## Co in the Σ = 5 (310) symmetric tilt boundary of fcc Rh, tilt axis [001], taking the place of rhodium atoms, 4.38 solute atoms per square nanometre
DFT (r2SCAN) results
remark: the solute changed the boundary's structure
minimum Co-Rh distance: 2.34 Å
Bader charge q_B of the Co impurity: 0.46 e
grain boundary expansion relative to the clean boundary, measured along the boundary normal: -0.15 Å
local magnetic moment on the Co solute: 2.16 μ_B